DFT results

crystal, space group, case, theory, remark, result
LuYO4, Cm, "(010) surface, 7.3 Å film", TM, "doubtful: the run may have ended in a false, metastable or unconverged electronic or spin state", EA 2.49 eV
Ti5CuSb2, C2/c, "Zn substituting for Cu, 1 in 4", LDA, -, DOS within ~0.4 eV of EF 1.178 states/eV per atom
moncheite (PtTe2), -, "tin at the tellurium position (SnTe), doped with 5.56% tin", r2SCAN, -, DOS within ~0.4 eV of EF 0.325 states/eV per atom
HgZn4S2Te3, R3m, "neutral S vacancy (site 2 of 2), 40-atom cell", LDA, -, computed energy of the lowest unoccupied state relative to the highest occupied state 0.000 eV
monoclinic Ge1 Sb2 Te4, "C2/m, #12", -, HSE06, -, computed Eg 0.57 eV
tetragonal Ca1 Ga2 Ni2, "I4/mmm, #139", -, LDA, doubtful: it includes the strain energy of another functional's geometry, formation energy from the elements -0.40 eV atom⁻¹
TiSn2PtSe8, P2/m, "neutral Pt-on-Se antisite (next to 2 Sn and 1 Ti), 24-atom cell", rVV10, -, DOS within ~0.4 eV of EF 0.325 states/eV per atom
TaNbAs2, Pc, -, r2SCAN, -, mean bond length at the Ta site for 6-fold coordination 2.621 Å